Simulation summary

According to GGA-PBEsol, tetragonal RhPt(110) in P4/mmm, No. 123 (5.8 Å thick film) has an avg. NN distance r_NN of 2.675 Å, a geometric slab thickness excluding atomic radii of 3.722 Å and a separation of the closest pair of atoms of 2.674 Å. At the GGA-PBEsol level, the (100) surface of Cs3Rb3Cl3IBr2 in Cmm2 (8.7 Å film) shows an avg. NN distance r_NN of 3.425 Å, a geometric slab thickness excluding atomic radii of 6.504 Å and a separation of the closest pair of atoms of 3.278 Å. At the GGA-PBE level, trigonal Cu2GaAlO4(11-20) in P-3m1, No. 164 (7.4 Å thick film) shows an avg. NN distance r_NN of 1.859 Å, a geometric slab thickness excluding atomic radii of 6.167 Å and a separation of the closest pair of atoms of 1.780 Å. At the GGA-PBE level, the (001) surface of AgAl3 in C2/m (14.9 Å film) shows an avg. NN distance r_NN of 2.790 Å, a geometric slab thickness excluding atomic radii of 13.99 Å and a separation of the closest pair of atoms of 2.764 Å. At the GGA-PBE level, trigonal Al2AsBi(11-20) in P3m1, No. 156 (8.6 Å thick film) shows an avg. NN distance r_NN of 2.535 Å, a geometric slab thickness excluding atomic radii of 7.591 Å and a separation of the closest pair of atoms of 2.443 Å. According to PBE+D3(BJ), a sheet of TiSnS4 in P2/m (1 layer) has an avg. NN distance r_NN of 2.473 Å, an out-of-plane distance between the outermost atoms of 2.923 Å, a lattice parameter a of 3.516 Å and a cell parameter along the b axis of 6.221 Å. At the GGA-PBEsol level, the (11-20) surface of hexagonal TiAl (titanium aluminide) in P-6m2, No. 187 (5.7 Å thick film) shows an avg. NN distance r_NN of 2.684 Å, a geometric slab thickness excluding atomic radii of 4.140 Å and a separation of the closest pair of atoms of 2.646 Å. At the GGA-PBE level, monoclinic NiAgAl2(010) in C2/m, No. 12 (8.5 Å thick film) shows an avg. NN distance r_NN of 2.538 Å, a geometric slab thickness excluding atomic radii of 7.201 Å and a separation of the closest pair of atoms of 2.418 Å. At the GGA-PBEsol level, trigonal In2GaAlSb4(11-20) in P3m1, No. 156 (4.5 Å thick film) shows an avg. NN distance r_NN of 2.671 Å, a geometric slab thickness excluding atomic radii of 3.046 Å and a separation of the closest pair of atoms of 2.597 Å. According to GGA-PBE, the (0001) surface of β-Sn3N4 in P63/m (8.7 Å film) has an avg. NN distance r_NN of 2.030 Å, a geometric slab thickness excluding atomic radii of 7.705 Å and a separation of the closest pair of atoms of 1.971 Å. According to GGA-PBE, the (110) surface of Li2PtSb in F-43m (6.7 Å film) has an avg. NN distance r_NN of 2.627 Å, a geometric slab thickness excluding atomic radii of 4.768 Å and a separation of the closest pair of atoms of 2.511 Å. At the GGA-PBE level, tetragonal LaScTe(100) in P4/nmm, No. 129 (11.1 Å thick film) shows an avg. NN distance r_NN of 3.124 Å, a geometric slab thickness excluding atomic radii of 8.982 Å and a separation of the closest pair of atoms of 3.023 Å. At the GGA-PBE level, the (001) surface of ReSTe in F-43m (10.2 Å film) shows an avg. NN distance r_NN of 2.472 Å, a geometric slab thickness excluding atomic radii of 8.262 Å and a separation of the closest pair of atoms of 2.287 Å. According to GGA-PBE, CuPt-ordered In0.5Ga0.5Sb(11-20) in R3m, No. 160 (4.5 Å thick film) has an avg. NN distance r_NN of 2.700 Å, a geometric slab thickness excluding atomic radii of 3.075 Å and a separation of the closest pair of atoms of 2.647 Å. At the GGA-PBEsol level, the (001) surface of CsReN2F2 in C2/c (9.2 Å film) shows an avg. NN distance r_NN of 1.989 Å, a geometric slab thickness excluding atomic radii of 8.306 Å and a separation of the closest pair of atoms of 1.708 Å. At the GGA-PBEsol level, tetragonal TiWRuCu(110) in P4mm, No. 99 (4.4 Å thick film) shows an avg. NN distance r_NN of 2.551 Å, a geometric slab thickness excluding atomic radii of 3.092 Å and a separation of the closest pair of atoms of 2.529 Å. According to LDA, monoclinic Co3Pd4(100) in C2/m, No. 12 (10.5 Å thick film) has an avg. NN distance r_NN of 2.489 Å, a geometric slab thickness excluding atomic radii of 9.449 Å and a separation of the closest pair of atoms of 2.458 Å. At the LDA level, hexagonal LiCu2Sn(10-10) in P63/mmc, No. 194 (3.6 Å thick film) shows an avg. NN distance r_NN of 2.430 Å, a geometric slab thickness excluding atomic radii of 2.509 Å and a separation of the closest pair of atoms of 2.365 Å. According to GGA-PBEsol, rhombohedral NiSnSb2(11-20) in R3m, No. 160 (4.2 Å thick film) has an avg. NN distance r_NN of 2.505 Å, a geometric slab thickness excluding atomic radii of 2.452 Å and a separation of the closest pair of atoms of 2.417 Å. According to GGA-PBEsol, monoclinic In4O3Te3(010) in Cm, No. 8 (8.3 Å thick film) has an avg. NN distance r_NN of 2.309 Å, a geometric slab thickness excluding atomic radii of 8.432 Å and a separation of the closest pair of atoms of 2.038 Å. At the GGA-PBE level, the (001) surface of LaNbO4 in I41/a (5.9 Å film) shows an avg. NN distance r_NN of 1.951 Å, a geometric slab thickness excluding atomic radii of 4.682 Å and a separation of the closest pair of atoms of 1.830 Å. According to PBE+D3(BJ), a two-dimensional crystal of trigonal Hf2ZrSe6 in P-31m, No. 162 (number of layers: 2) has an avg. NN distance r_NN of 2.674 Å, an out-of-plane distance between the outermost atoms of 9.273 Å and an average spacing between adjacent layers of 6.090 Å. According to GGA-PBE, orthorhombic MgSiSb2(010) in Pna21, No. 33 (13.5 Å thick film) has an avg. NN distance r_NN of 2.639 Å, a geometric slab thickness excluding atomic radii of 12.36 Å and a separation of the closest pair of atoms of 2.483 Å. At the LDA level, the (110) surface of Re2AlB2 in Cmmm (11.7 Å film) shows an avg. NN distance r_NN of 2.077 Å, a geometric slab thickness excluding atomic radii of 10.47 Å and a separation of the closest pair of atoms of 1.766 Å.